Simulation summary

Calculations on a 5-layer MoSe<sub>2</sub> film in the AbA/BcB/CaC/AbA/BcB configuration (sites lettered from the bottom, anions in capitals) with rev-vdW-DF2 (remark: not checked against measurements; sensitive to the choice of valence shells) yield an interlayer binding energy (per interface) of 22.61 meV/Å².
Calculations on a 5-layer MoS<sub>2</sub> slab in AbA CaC AbA BcB CbC registry (sites lettered from the bottom, anions in capitals) with optB86b-vdW (remark: not checked against measurements; this method probably binds layers somewhat too strongly) yield an interlayer binding energy (per interface) of 25.26 meV/Å².
With DFT (LDA), we obtain for a bilayer of GaSe-type GaInS2 (S-In-Ga-S from the bottom) on PtSe2 sliding from AbC AccA to AbC BaaB stacking (sites lettered from the bottom, anions in capitals, strained to a common lattice) (remark: not checked against measurements; the LDA lacks long-range dispersion) an interlayer binding energy (in AbC AccA stacking) of 11.44 meV/Å².
With rev-vdW-DF2, we obtain for a stack of α-In2Se3-type In2S3 (fourfold side up), α-In2Se3-type In2S3 (fourfold side down) and α-In2Se3-type In2S3 (fourfold side down) (bottom to top) in AcBbA BcCaB CaAbC stacking (sites lettered from the bottom, anions in capitals) (remark: not checked against measurements; rough, as the gap is nearly or fully closed; this method probably binds layers somewhat too strongly) an interlayer binding energy (per interface) of 16.22 meV/Å².
With r2SCAN+rVV10, we obtain for a bilayer of boron phosphide on WSSe (S-W-Se from the bottom) sliding from AbA Ba to AbA Cb stacking (sites lettered from the bottom, anions in capitals, strained to a common lattice) (remark: not checked against measurements) an interlayer binding energy (in AbA Cb stacking) of 19.60 meV/Å², a sliding barrier (out of AbA Cb stacking) of 21.34 meV per unit cell, a sliding barrier per area (out of AbA Cb stacking) of 2.382 meV/Å², a sliding barrier (out of AbA Ba stacking) of 0.52 meV per unit cell and a peak interlayer shear stress (out of AbA Cb stacking) of 446 MPa.
With optB86b-vdW, we obtain for a stack of MoSe2, WSe2 and WSe2 (bottom to top) in AbA BcB CbC stacking (sites lettered from the bottom, anions in capitals, strained to a common lattice) (remark: not checked against measurements; sensitive to the choice of valence shells) an interlayer binding energy (per interface) of 25.05 meV/Å².
Calculations on an antiparallel bilayer of SnS2 on ZrS2 sliding from AbC AcB to AbC BaC stacking (sites lettered from the bottom, anions in capitals, strained to a common lattice) with rev-vdW-DF2 (remark: not checked against measurements; this method probably binds layers somewhat too strongly) yield an interlayer binding energy (in AbC AcB stacking) of 18.05 meV/Å², a sliding barrier (out of AbC AcB stacking) of 21.95 meV per unit cell, a sliding barrier per area (out of AbC AcB stacking) of 1.885 meV/Å² and a sliding barrier (out of AbC BaC stacking) of 7.77 meV per unit cell.